According to r2SCAN+rVV10, a free-standing (101) film of 12 cation layers cut from polar orthorhombic (Pca21) ZrO2 (polar axis c, bare, faces named by its polarization as cut) (remark: not checked against measurements; the film left that phase as it relaxed, and what it became depends on the search) has an average net cation charge from Bader analysis in cation layer 7, counted from the face with positive bound charge of 2.69 e, an average net cation charge from Bader analysis in cation layer 8, counted from the face with positive bound charge of 2.69 e, an average net cation charge from Bader analysis in cation layer 9, counted from the face with positive bound charge of 2.68 e, an average net cation charge from Bader analysis in cation layer 10, counted from the face with positive bound charge of 2.68 e, an average net cation charge from Bader analysis in cation layer 11, counted from the face with positive bound charge of 2.65 e and an average net cation charge from Bader analysis in cation layer 12, counted from the face with positive bound charge of 2.60 e.

At the LAK on r2SCAN geometries level, an O atom (bonded to 2 In and 1 Zn; to 3 In and 1 Zn without the defect; 3.57 Å from the defect) at interstitial H (charge -1; as a hydroxyl; nearest metals In at 2.6 Å, Zn at 2.7 Å, In at 2.7 Å, In at 2.7 Å and In at 2.8 Å) in amorphous oxide with a metal composition of In:Ga:Zn = 2:1:2 (remark: such values missed their lab check; a learned potential made the glass; it may ionize in a larger cell; metals trap two of the electrons, and in HSE06 such forms are almost never as stable as charge +1; includes a lasting rearrangement of the glass; the sign means little, as η is near 1) shows a ¹⁷O quadrupolar coupling constant C_Q of 2.24 MHz.

According to LAK + Boltzmann transport with a constant mean free path, La2MgNi2 (space group P4/mbm) (cell and coordinates from the r²SCAN meta-GGA) (remark: not checked against measurements) has a transverse Lorentz-force magnetoresistance Δρ/ρ (mean over three axes, B × MFP = 100 T nm) of 2.1 %, a transverse Lorentz-force magnetoresistance Δρ/ρ (mean over three axes, B × MFP = 1000 T nm) of 46 %, a longitudinal orbital MR (three-axis average, field × mean free path = 100 T nm) of 1.2 % and a longitudinal orbital MR (three-axis average, field × mean free path = 1000 T nm) of 25 %.

According to PBEsol on HSE06 geometries, the model's 4 O atoms bonded to two Al and one Hf in the amorphous Al2O3 in a stack of o-Hf0.5Zr0.5O2(100) on a-Al2O3 (remark: atoms' shifts narrowly missed their lab check; one small model of the interface; the alloy is an ordered stand-in; includes this model's interface dipole) has a mean initial-state O 1s binding-energy shift (relative to the mean line inside the orthorhombic Hf0.5Zr0.5O2) of -0.32 eV, a lowest initial-state O 1s binding-energy shift (relative to the mean line inside the orthorhombic Hf0.5Zr0.5O2) of -0.49 eV and a highest initial-state O 1s binding-energy shift (relative to the mean line inside the orthorhombic Hf0.5Zr0.5O2) of -0.19 eV.

At the LDA level, layer-ordered Ce-doped m-HfO2 (P21/c, 12.5% of cations, consecutive cation planes filled in turn normal to the polar phase's a direction) (Hf28Ce4O64 supercell, cell shape and volume relaxed to zero stress) shows an average low-frequency dielectric constant at constant strain of 19.2, a smallest principal component of the clamped static dielectric tensor of 15.9, a middle principal static relative permittivity at fixed strain of 19.7 and a largest eigenvalue of the static dielectric tensor at fixed strain of 21.9.

At the PBEsol on HSE06 geometries level, the V_Zr–V_O center in HfZrO4 (space group Pc) (polar orthorhombic phase, Hf and Zr in alternate (001) planes, charge -1, spin 1/2, on the O site with 1 Hf and 2 Zr at a mean 2.11 Å, about C1 symmetry, nucleus: Zr with 7 O at 2.07 to 2.27 Å, 3.79 Å from the atom with the most spin) (remark: this charge is never the stable one; the isotropic part is numerically unsure by about 3 MHz; the isotropic part lacks core polarization) shows an isotropic component of the ⁹¹Zr hyperfine tensor of 5.08 MHz.

At the transition-state theory on r2SCAN+rVV10 level, methoxytrimethylsilane adsorbed on amorphous Si3N4 with 4.3×10¹⁴ cm⁻² NH2 and 4.3×10¹⁴ cm⁻² NH (surface cell area 1.16 nm², p = 10 Pa) (remark: not checked against measurements; one patch of a glass that a learned potential made; the slab has a lower form) shows a log10 θ_mol,eq (fractional, non-reactive) at 250 °C of -7.2.

At the r2SCAN-D4/SMD//B3LYP-D4 level, the scission by HF(aq) with H3PO4(aq) of the Si–N bond in the SiF3-NHSiH3 cluster model of SiN_x (3 additional explicit water molecules, 1 M preassociated etchant, associative pathway) (remark: this method missed its lab check; the change with temperature is unreliable; rough, as its top isn't a saddle; ωB97M-V's Si-N barriers are far below those from measured etch rates) shows a log10 of the pseudo-first-order Eyring rate constant per bond in s⁻¹ at 80 °C and 1 mol/L preassociated etchant of 5.5 and a log10 of the pseudo-first-order Eyring rate constant per bond in s⁻¹ at 160 °C and 1 mol/L preassociated etchant of 7.2.

At the PBE0-D3(BJ) on r2SCAN+rVV10 geometries level, one He atom in methyl-terminated OSG (SiCOH) with Me/Si ≈ 0.33 (Si30C10O55H30 cell) (at the limiting aperture of a single model cell, centered 1.97 Å from the closest atom of the undeformed glass, with a nearest contact of 2.14 Å from diffusant He to network H) (remark: not checked against measurements; the glass is a bond-switching model; what the saddle joins is unconfirmed; the top is approximate, as no saddle converged) shows a permeation activation energy EP (maximum along the most favorable pathway through the glass, measured from the free gas) of 0.11 eV and a bottleneck energy of the easiest diffusion path through the glass, relative to the most stable site of 0.16 eV.

At the HSE06 level, Be on Hf's site in monoclinic HfO2 (space group P21/c) (net spin 1 μB at charge -1 and 0 μB at charge -2) (remark: it has rearranged away from the named sites; one charge is never the lowest (negative U)) shows an E(1-/2-) - E_VBM of 0.97 eV and an E_CBM - E(1-/2-) of 4.75 eV.

At the rev-vdW-DF2 level, the reaction ZrBr4* → ZrBr3* + Br* on Si-terminated ZrSi2(021) (axes c < a < b) shows a Zr-Br bond length in the transition state (breaking bond) of 3.45 Å, an imaginary frequency of the transition state (magnitude, rigid slab) of 38 cm^-1, a net QTAIM charge on the adsorbate in the transition state of -0.47 e and an E_ZPE(TS) − E_ZPE(IS) of -0.01 eV.

At the r2SCAN+rVV10 level, AlN(10-10), with one OH on each top Al and one H on each top N, after adsorbing 4.3 HCl per nm² (surface unit cell of 0.93 nm²) (remark: a rebuilt layer, which a real surface needn't reach; from a provisional projection; the starting surface has a lower form) shows a ⟨ICOHP⟩ of intact N–Al back bonds, before modification, surface N sites taking up 1 added H of -5.66 eV and a final-state average ICOHP of the unbroken back bonds to Al of surface N atoms having 1 added H neighbors of -5.47 eV.